Computed values

[r2SCAN with HSE06 band edges] trigonal CsScMo2O8 (cesium scandium molybdate) [P-3m1], antisite Mo on the Sc sublattice (Mo(Sc)), in the growth regime where the defect forms most readily (remark: further charges may be stable): E_form at the VBM (q = +3) = -6.32 eV, E_form at the VBM (q = +2) = -4.94 eV, E_form at the VBM (q = +1) = -2.72 eV, E_form at the VBM (q = 0) = 0.39 eV
[HSE06 hybrid DFT] (0001)-oriented hexagonal KAs4O6N3 surface [P6/mmm], top layer half a layer of K, then 3 O, from the bulk band edges: electron affinity = 1.4 eV